First-principles data

At the DFT (r2SCAN) level, monoclinic Al₆P₃As₂Sb (Cm) shows a hole mass (harmonic mean over directions) of 0.305 m_e.
According to DFT (PBEsol), rhombohedral yttrium scandium indium nitride (YSc₂InN₄) (R3̄m) has a hole mass (harmonic mean over directions) of 0.403 m_e, a shear modulus (Hill average) of 120.0 GPa, a Young's modulus (Hill average) of 297.8 GPa, an elastic constant C11 of 370.9 GPa and an elastic constant C12 of 109.0 GPa.
At the DFT (PBEsol) level, tetragonal In₂CH₂ (I4̄m2) shows a hole mass (harmonic mean over directions) of 0.305 m_e.
According to PBE+D3, rock-salt strontium monosulfide has a hole mass (harmonic mean over directions) of 0.514 m_e.
At the revPBE level, cubic perovskite barium metatitanate (-1% strain applied along the [001] axis) (remark: doubtful) shows a hole mass (harmonic mean over directions) of 1.116 m_e.
At the GLLB-SC level, K3NaS2O8 (P-3m1) (at 5 GPa) (remark: doubtful) shows a hole mass (harmonic mean over directions) of 5.135 m_e.
According to r2SCAN+D3(BJ), monoclinic Mo₄S₄SeTe₃ (Pm) (+1% (001) biaxial strain) has a hole mass (harmonic mean over directions) of 1.061 m_e, an energy relative to the unstrained cell of 2.709 meV/atom and a mean in-plane stress, positive in tension of 2.093 GPa.
According to GLLB-SC, WMoSe4 (P-6m2) (-1.2% biaxial strain in the (0001) plane) has a hole mass (harmonic mean over directions) of 0.975 m_e.
At the DFT-LDA level, tetragonal lead hafnium tin oxide (Pb₂HfSnO₆) (P4/mmm) (remark: doubtful) shows a hole mass (harmonic mean over directions) of 1.587 m_e.
At the DFT (PBE) level, ZrTiO4 (P21212) (remark: doubtful) shows a hole mass (harmonic mean over directions) of 1.974 m_e.
At the optB88-vdW level, tetragonal magnesium lead selenide (Mg₂Pb₃Se₅) (I4/mmm) (+0.8% strain applied along the [100] axis) shows a hole mass (harmonic mean over directions) of 0.213 m_e.
At the DFT (PBEsol) level, GaAl4As5 (Cm) shows a hole mass (harmonic mean over directions) of 0.203 m_e.
According to LAK, hexagonal MgFBr (P6₃/mmc) (+2.4% strain along the [11̄00] axis, no transverse cell relaxation) has a hole mass (harmonic mean over directions) of 1.626 m_e, an energy relative to the unstrained cell of 1.269 meV/atom and a uniaxial stress, positive in tension of 1.029 GPa.
At the revTPSS level, GeSi15 (Amm2) shows a hole mass (harmonic mean over directions) of 0.220 m_e.
According to DFT (PBEsol), Y2TaNbO8 (C2) (-2.4% biaxial strain in the (010) plane) has a hole mass (harmonic mean over directions) of 1.820 m_e and a mean in-plane stress, positive in tension of -9.300 GPa.
According to DFT (PBEsol), orthorhombic lead tin bismuth oxide (Pb₄Sn₂Bi₂O₁₃) (Imm2) has a hole mass (harmonic mean over directions) of 1.726 m_e.
According to SCAN, tetragonal barium lead tin oxide (Ba₂PbSn₃O₉) (P4/mmm) (remark: doubtful) has a hole mass (harmonic mean over directions) of 1.586 m_e.
According to DFT (PBEsol), TaVO5 (P21/m) (+3% biaxial strain in the (010) plane) has a hole mass (harmonic mean over directions) of 2.675 m_e, an energy relative to the unstrained cell of 16.59 meV/atom and a mean in-plane stress, positive in tension of 6.534 GPa.
According to DFT (PBE), tetragonal lead hafnium oxide (PbHfO₃) (I4/m) has a hole mass (harmonic mean over directions) of 1.240 m_e.
At the GLLB-SC level, tetragonal lead cadmium selenide (PbCdSe₂) (I4/mcm) shows a hole mass (harmonic mean over directions) of 0.314 m_e.
According to mBJ, trigonal scandium copper gallium oxide (ScCu₂GaO₄) (P3̄m1) (remark: doubtful) has a hole mass (harmonic mean over directions) of 3.166 m_e.
According to DFT (PBEsol), trigonal magnesium zinc oxide (MgZnO₂) (P3m1) has a hole mass (harmonic mean over directions) of 0.870 m_e.
At the DFT (PBEsol) level, tetragonal Ga₅P₄As (I4̄) shows a hole mass (harmonic mean over directions) of 0.183 m_e, a shear modulus (Hill average) of 51.05 GPa, a Young's modulus (Hill average) of 126.7 GPa, an elastic constant C11 of 139.8 GPa and an elastic constant C12 of 47.36 GPa.
According to PBE+D3(BJ), tetragonal Li-Be-Bi compound LiBeBi (P4/nmm) has a hole mass (harmonic mean over directions) of 0.152 m_e.